Simulation summary

compound, symmetry, method, volume [Å3/atom]
Mo₁₆Co₁₅Ga₁₆, #217, r2SCAN, 14.6
MgPt₄Sn, #139, PBEsol, 17.6